Formula; System; Method; Remark; Transition level below conduction band (0/-1) [eV]; Transition level below conduction band (-1/-2) [eV]; Transition level above valence band (0/-1) [eV]; Transition level above valence band (-1/-2) [eV]
interstitial O in amorphous InGaZnO4 (cooled at 3 K/ps); at a site where it rests at charge 0 as a peroxide ion, with O bonded to Zn at 2.05 Å, In at 2.24 Å, In at 2.26 Å, and O bonded to In at 2.13 Å, In at 2.17 Å; HSE; "a learned potential made the glass; not checked against measurements, and a related check on crystals missed; a single hole may be bound too weakly; one site in one model; includes a lasting rearrangement of the glass"; 0.41; 1.47; 2.24; 1.19